Computed values

C4H5N3Se (P-1); SOGGA11; conduction-band effective mass 2.85 mₑ
ZrRuFeGe (F-43m); r²SCAN (remark: doubtful); conduction-band effective mass 0.79 mₑ
SrSnO3 (Imma), +3.6% uniaxial strain along [010]; HSE06; conduction-band effective mass 0.31 mₑ
Cu2MnHfS4 (Fmm2); r²SCAN; conduction-band effective mass 1.00 mₑ
Tl2SCl4Br2 (I4/mmm); GLLB-SC; conduction-band effective mass 0.66 mₑ
Cd3Zn5Te8 (R3m); PBEsol; conduction-band effective mass 0.07 mₑ
SbOBr (P4/nmm); optB88-vdW; conduction-band effective mass 0.34 mₑ
Li5PSe (P4/mmm), on the lattice of Li5PS; MS2; conduction-band effective mass 0.47 mₑ
Sc2S2Se (Immm), +3% shear strain between [001] and [100]; PBEsol; conduction-band effective mass 0.42 mₑ
C3Br5AuClN (P2_1/m); MS-B86bl (remark: doubtful: the cell's symmetry or starting geometry may have kept it from a lower structure); conduction-band effective mass 1.59 mₑ
In3Al2PSb4 (Cm); r²SCAN; conduction-band effective mass 0.07 mₑ
Na2NiO2 (Immm); PBEsol; conduction-band effective mass 1.15 mₑ
AgH2OCl (Pmma), -2% biaxial strain in the (001) plane; r²SCAN; conduction-band effective mass 0.38 mₑ
MgZnS2 (P3m1); PBEsol; conduction-band effective mass 0.20 mₑ
Al4BP5 (R3m); HSE06 (remark: doubtful); conduction-band effective mass 0.23 mₑ
C5H9Br4Hg2NO2 (P1), on the lattice of C5H9Cl4Hg2NO2; HSE06+D3; conduction-band effective mass 0.76 mₑ